First-principles data

Compound	Case	Functional	Remark	Result
Ir(111) with a quarter monolayer of O adsorbed at fcc hollows in a (2×2) pattern	Cl atom (in AlCl2; bonded to Al, and to Ir of the surface) of reacted AlMeCl2 (split into AlCl2 (on Ir and O) and CH3 (on O)), adsorbate coverage of 0.98 per nm²	RPBE ΔSCF on r²SCAN+rVV10 geometries	not checked against measurements; other products may be lower	core-level Cl 2p3/2 binding-energy shift (relative to Cl bonded to Al in gaseous AlMeCl2, after adding the adsorbate-free surface's work function) -1.86 eV
H_i in low-density a-InGaZnO4 (ρ = 4.75 g/cm³)	168-atom cell, configuration 5, Fermi energy at the conduction band edge, ½H2 reference	HSE06	a learned potential made the glass; not checked against measurements	minimum formation energy among the sites for charge +1 -0.84 eV; energy of formation at the most favourable site (charge -1, only the hydride included at -1) 0.04 eV; most-stable-site formation energy (charge -1, OH plus two adjacent trapped electrons) -0.22 eV
m-HfO2	As substitutional on O (As_{O}), threefold-coordinated O site, -1 charge state, off-center As, free-carrier scattering neglected, defect concentration 1×10²⁰ cm⁻³, directionally averaged	HSE06 (partly with r²SCAN force constants) + T-matrix and Boltzmann transport	the same calculation in r2SCAN missed its lab check on dopants that give free carriers; the host's anharmonic force constants fit less well than usual	lattice thermal conductivity κ_L at 300 K in the mass-only approximation for defect scattering 12.5 W/(m·K)
Si0.5Ge0.5(100)-(2×1), with one H on each dimer atom	reaction Ge-H* + SiH3Me → Ge-SiH2Me* + H2 (SiH3Me = methylsilane), 1.22 nm² cell	r²SCAN+rVV10	not checked against measurements; one random arrangement of the alloy	energy of the adsorbed products relative to the separated reactants -0.35 eV; overall reaction energy, separated reactants to separated products -0.33 eV; energy of desorption of the volatile product 0.02 eV